First-principles data

Task: estimate the DFT-r2SCAN result for the (112) surface of TiWIr₂Pt₂Zn₂ (space group P4̄m2, tetragonal).
Answer: surface formation energy 2.00 J/m^2

Task: estimate the DFT-r2SCAN result for SrYbHf₂O₆ (space group Pmn2₁, orthorhombic).
Answer: shear modulus of elasticity 93 GPa and modulus of elasticity 236 GPa

Q: What does DFT-r2SCAN give for B20 RuGe (space group P2₁3, cubic)?
A: The formation energy per atom is -0.26 eV per atom.

Task: estimate the DFT-HSE06 result for TlGaO2 (space group I-42d).
Answer: theoretical band gap 3.46 eV

Task: estimate the DFT-r2SCAN result for the (110) surface of Mg₆Pd₃Sn (space group C2/c, monoclinic).
Answer: surface formation energy 0.99 J/m^2

Task: estimate the r²SCAN with independent particles and HSE06's gap result for hafnium dioxide (space group Pnma, orthorhombic) (gap: HSE06, wavelength: 589, thickness: 500).
Answer: spread of the absorption onset energy E_onset between polarisations 0.12 eV, α at λ = 589 nm 0.00 per μm, theoretical maximum solar cell efficiency for a film 500 nm thick 0.0 %, ε_∞ (IPA) 3.68 and Abbe number V_d 46.3
Measurements on HfO2 (phase not stated) find an electronic permittivity of 4 (from refractive index squared).

Task: estimate the r²SCAN+rVV10 result for AgMg₂ScS₄ (space group Cmmm, orthorhombic).
Answer: formation energy per atom -1.54 eV per atom

Q: What does DFT-r2SCAN give for TiV₂C₃ (space group P2₁/m, monoclinic)?
A: The ρ is 5.55 g/cc, the energy relative to the most stable decomposition products is 41 meV/atom, the cohesion energy is 6.83 eV per atom and the density of states at the Fermi level is 0.40 per eV per atom.

Q: What does DFT-r2SCAN give for Si₂C₅ (space group Pna2₁, orthorhombic)?
A: The shear modulus of elasticity is 15 GPa and the modulus of elasticity is 39 GPa.

Q: What does DFT-r2SCAN give for rynersonite (calcium metatantalate)?
A: The formation energy per atom is -3.29 eV per atom.

Q: What does r²SCAN+U give for Cu₃CdO₄ (space group Pm3̄n, cubic)?
A: The magnetic moment is 0.00 μB per atom.

Task: estimate the a learned potential, on a structure that the potential relaxed and DFT didn't result for Ni2Be2Si (space group P-3m1).
Answer: equilibrium volume V_0 from ML force field relaxation only (no DFT relaxation) 10.84 Å^3/atom, ΔE_f with both energy and relaxation from an ML potential instead of DFT -0.237 eV per atom and MLIP energy above competing phases (MLIP-relaxed structure, no DFT relaxation) 196 meV/atom

Task: estimate the r²SCAN+U result for Mg₃NiO₄ (space group R3̄m, rhombohedral).
Answer: formation energy per atom -2.60 eV per atom

Q: What does r²SCAN+rVV10 give for the (101̄3) surface of Ca₂GeSe₃ (space group P3̄m1, trigonal)?
A: The surface formation energy is 0.47 J/m^2.

Task: estimate the DFT-r2SCAN result for PdSn (space group Pnma, orthorhombic).
Answer: shear modulus of elasticity 40 GPa

Task: estimate the an optimally tuned hybrid (PBE-based, with a spin-orbit correction) result for CaAgTeF (space group P4/nmm).
Answer: theoretical band gap indirectness (E_dir − E_g) from the optimally tuned hybrid 0.00 eV

Q: What does r²SCAN+rVV10 give for CdIn (space group P4/nmm, tetragonal)?
A: The magnetic moment is 0.00 μB per atom.

Q: What does DFT-r2SCAN give for the (110) surface of Rh2Ga9 (space group I4/m)?
A: The surface formation energy is 0.55 J/m^2.

Task: estimate the HSEsol result for germanium monoselenide (space group P6₃mc, hexagonal).
Answer: theoretical band gap 2.10 eV
Experiment gives GeSe (orthorhombic, Pnma) a band gap of 1.16 eV.

Task: estimate the r²SCAN+rVV10 result for ZnGa₄P₄S (space group R3m, rhombohedral).
Answer: formation energy per atom -0.58 eV per atom

Q: What does r²SCAN+U give for Fe2O2(SO4) (space group I4/mcm)?
A: The largest atom-resolved magnetic moment is 3.77 μ_B, the magnetisation μ_0M is 0.00 T and the lowest energy among non-FM spin configurations, referenced to FM is -228 meV per magnetic atom.

Task: estimate the r²SCAN+rVV10 result for the (011) surface of Rb₂SnTe₄ (space group P2₁/c, monoclinic).
Answer: surface formation energy 0.16 J/m^2

Q: What does r²SCAN+rVV10 give for RuOCl4 (space group I4)?
A: The formation energy per atom is -0.64 eV per atom.

Q: What does DFT-r2SCAN give for BaLaGaO₄ (space group P2₁2₁2₁, orthorhombic)?
A: The mean linear thermal expansion coefficient at 300 K within the full quasi-harmonic approximation (r2SCAN) is 11.3 10⁻⁶/K, the absolute ratio of negative- to positive-Grüneisen mode contributions to thermal expansion at 300 K, calculated with r²SCAN is 0.00 % and the mean linear CTE mismatch with 17 × 10⁻⁶/K at 300 K (r2SCAN) is 6.3 10⁻⁶/K.